DFT results

amorphous InGaZnO_x (In/Ga/Zn molar ratio 3/1/1), O atom (bonded to 4 In at 2.08 to 2.36 Å), pristine, quenched model 7; r2SCAN (remark: such values missed their lab check; a learned potential made the glass); ¹⁷O quadrupole coupling constant (C_Q) -2.02 MHz; electric field gradient asymmetry parameter 0.12
amorphous Ga-Zn oxide (Ga:Zn = 1:2), O atom (bonded to 3 Ga at 1.85 to 1.89 Å), defect-free, quenched sample 4; r2SCAN (remark: such values missed their lab check; a learned potential made the glass); ¹⁷O quadrupole coupling constant (C_Q) 5.80 MHz; electric field gradient asymmetry parameter 0.23